DFT results

Within r2SCAN, cleavage fracture on a (100) plane decorated with Ta_Ti substitutional defects in TiN (titanium mononitride) in Fm-3m (Ta coverage 2.79 nm⁻², i.e. 1 per 4 surface primitive cells, neutral supercell, 2.12 Å interplanar spacing at the cut, both fracture faces terminated by Ti and N) is found to have a rigid decohesion energy at an opening of 0.25 Å of 0.484 J/m², a rigid decohesion energy at an opening of 0.38 Å of 0.894 J/m², a rigid decohesion energy at an opening of 0.45 Å of 1.121 J/m², a rigid decohesion energy at an opening of 0.65 Å of 1.720 J/m², a rigid decohesion energy at an opening of 0.9 Å of 2.297 J/m² and a rigid decohesion energy at an opening of 1.4 Å of 2.925 J/m².